{"compound": "ScBiSe2Te", "system": "two-dimensional crystal", "method": "DFT-PBE", "remark": "doubtful", "CBM depth below vacuum [eV]": 4.68}
{"compound": "ordered Sn0.5Ge0.5HfO3", "system": "two-dimensional crystal, +0.5% in-plane biaxial strain", "method": "SCAN", "remark": "doubtful", "CBM depth below vacuum [eV]": 2.69}
{"compound": "PtSSe", "system": "two-dimensional crystal", "method": "DFT-PBE", "remark": "doubtful", "CBM depth below vacuum [eV]": 4.85}
{"compound": "As2S3", "system": "sheet, -1% uniaxial strain in its plane, at right angles to a shortest lattice vector", "method": "HSE06@PBE", "CBM depth below vacuum [eV]": 3.45}
{"compound": "SiS2", "system": "two-dimensional crystal", "method": "revPBE+D3(BJ)", "CBM depth below vacuum [eV]": 3.61}
{"compound": "W2S3Se", "system": "sheet", "method": "DFT-PBE", "remark": "doubtful", "CBM depth below vacuum [eV]": 3.98}
{"compound": "ScCl3", "system": "two-dimensional crystal", "method": "DFT-r2SCAN", "CBM depth below vacuum [eV]": 4.18}
{"compound": "ZrS2", "system": "two-dimensional crystal", "method": "DFT-PBEsol", "CBM depth below vacuum [eV]": 5.34}
{"compound": "CrCl3", "system": "two-dimensional crystal", "method": "rSCAN", "CBM depth below vacuum [eV]": 5.02}
{"compound": "In4TeSeS2", "system": "sheet", "method": "HSE06@PBE", "remark": "doubtful", "CBM depth below vacuum [eV]": 3.98}
{"compound": "Sb2S3", "system": "two-dimensional crystal", "method": "DFT (LDA)", "CBM depth below vacuum [eV]": 4.46}
{"compound": "MoSeTe", "system": "two-dimensional crystal", "method": "rVV10", "remark": "doubtful", "CBM depth below vacuum [eV]": 4.73}
{"compound": "CdSn3O4", "system": "sheet", "method": "DFT-r2SCAN", "remark": "doubtful", "CBM depth below vacuum [eV]": 3.51}
{"compound": "WSeS", "system": "two-dimensional crystal", "method": "LAK", "remark": "doubtful", "CBM depth below vacuum [eV]": 3.53}
{"compound": "WMoTe4", "system": "sheet, +1.6% biaxial strain in its plane", "method": "DFT-PBE", "CBM depth below vacuum [eV]": 3.93}
{"compound": "CoBrCl", "system": "sheet, +1.5% biaxial strain in its plane", "method": "PW91", "CBM depth below vacuum [eV]": 6.01}
{"compound": "GeS", "system": "two-dimensional crystal, fixed GeSe cell", "method": "DFT-PBEsol", "CBM depth below vacuum [eV]": 3.53}
{"compound": "ordered Sn0.5Ge0.5Se1.25S0.75", "system": "two-dimensional crystal", "method": "DFT-PBEsol", "remark": "doubtful", "CBM depth below vacuum [eV]": 5.65}
{"compound": "Sb2SeTe2", "system": "two-dimensional crystal, +3% in-plane biaxial strain", "method": "DFT-PBE", "remark": "doubtful", "CBM depth below vacuum [eV]": 4.66}
{"compound": "ordered Sb2S0.5Se1.5Te", "system": "two-dimensional crystal", "method": "PBE0@PBE", "CBM depth below vacuum [eV]": 4.29}
{"compound": "Pb2SSe", "system": "sheet", "method": "DFT-r2SCAN", "CBM depth below vacuum [eV]": 2.66}
{"compound": "BiCl3", "system": "sheet, +1.6% uniaxial strain in its plane, at right angles to a shortest lattice vector, other dimensions held", "method": "revPBE", "CBM depth below vacuum [eV]": 4.34}
{"compound": "ordered W0.5Mo0.5O3", "system": "two-dimensional crystal, +2.4% in-plane biaxial strain", "method": "DFT (LDA)", "remark": "doubtful", "CBM depth below vacuum [eV]": 6.68}
{"compound": "ordered MoS1.5Se0.5", "system": "two-dimensional crystal, +1% in-plane biaxial strain", "method": "MS2", "remark": "doubtful", "CBM depth below vacuum [eV]": 4.14}
{"compound": "CoCl2", "system": "two-dimensional crystal, +2.4% in-plane biaxial strain", "method": "DFT-r2SCAN", "CBM depth below vacuum [eV]": 5.40}
{"compound": "HfSSe", "system": "two-dimensional crystal", "method": "DFT-PBEsol", "CBM depth below vacuum [eV]": 5.13}
{"compound": "ordered BiSbS0.5Te2.5", "system": "two-dimensional crystal", "method": "r2SCAN+D3(BJ)", "remark": "doubtful", "CBM depth below vacuum [eV]": 4.62}
{"compound": "PtSe2", "system": "two-dimensional crystal, uniaxial strain of -2.4% in the sheet plane, transverse to the shortest primitive vector", "method": "DFT-PBE", "CBM depth below vacuum [eV]": 4.35}
{"compound": "NbRhS4", "system": "two-dimensional crystal", "method": "DFT (LDA)", "CBM depth below vacuum [eV]": 5.78}
{"compound": "BiSbS3", "system": "two-dimensional crystal", "method": "DFT-PBEsol", "remark": "doubtful", "CBM depth below vacuum [eV]": 5.33}
{"compound": "SnBiSbTe4", "system": "two-dimensional crystal", "method": "DFT-r2SCAN", "remark": "doubtful", "CBM depth below vacuum [eV]": 4.29}
{"compound": "BiIn2SbTe6", "system": "two-dimensional crystal, uniaxially strained by -1% along a shortest lattice vector", "method": "SCAN", "CBM depth below vacuum [eV]": 5.12}